Calculations on the ordered In0.2Al0.8P0.8As0.2(1 0 0) surface [Imm2] (7.9 Å film) with r2SCAN+D4 yield a calculated lowest direct bandgap of 1.950 eV.
Calculations on the LiSb3O4Cl2(1 1 0) surface [Amm2] (5.6 Å film) with PBEsol (remark: doubtful: the cell's symmetry or starting geometry may have kept it from a lower structure) yield an ionisation energy of 5.23 eV.
Calculations on the Zr2PdGe2(1 0 0) surface [P4/mbm] (9.9 Å film) with PBEsol yield a work function Φ of 3.57 eV.
With r²SCAN, we obtain for V_Fe^{0} (site 3 of 6) in Fe6CoPtNi4 [Cm] (36-atom cell, from the pure elements) an E_f of 1.68 eV.